According to r2SCAN+rVV10, the (010) surface of CuAsTe (space group Pnma) has a surface energy γ of 0.53 J/m^2.

According to DFT (r2SCAN), Mg2Ga2Se2S3 (space group P1) has a ΔE<sub>f</sub> of -1.12 eV atom⁻¹.